Calculated properties

Formula; Case; Functional; Remark; Result
La replacing Hf in the TiN(001) / a-HfO2 / TiN(001) stack with 5.2 O atoms per nm² in excess; 9.5 angstrom from the electrode's outer atomic plane at interface no. 2, inside non-crystalline HfO2, bonding partners 7 O, 8.6×10¹³ per square centimetre; r2SCAN; one site in one model; "charge state at the electrode's Fermi level -1 e; number of Bader electrons that the electrode gains from the defect -0.31; Bader charge of the La atom 2.16 e; length of the La atom's shortest bond, to O 2.27 Å"
interstitial O in a stack of monoclinic HfO2(010) between Mo(110) electrodes with 5.6 more O per nm²; 10.1 Å from the electrode's outer plane at interface 1, in the monoclinic HfO2, 9.4×10¹³ per cm²; HSE06; "one site in one model; the defect moves or rebonds away from this site"; "charge state at the electrode's Fermi level -2 e; number of Bader electrons that the electrode gains from the defect -0.83; length of the O atom's shortest bond, to Hf 2.03 Å; Bader charge of the O atom -1.35 e"
extra O atom at an interstitial site in a stack of monoclinic ZrO2(010) between TiN(001) electrodes; in ZrO2 (monoclinic), d = 9.2 Å from the outer electrode plane at interface 2, 9.2x10^13 cm^-2; HSE06; "one site in one model; the defect moves or rebonds away from this site"; "charge state at the electrode's Fermi level -2 e; number of Bader electrons that the electrode gains from the defect -0.82; length of the O atom's shortest bond, to Zr 2.01 Å; Bader charge of the O atom -1.33 e"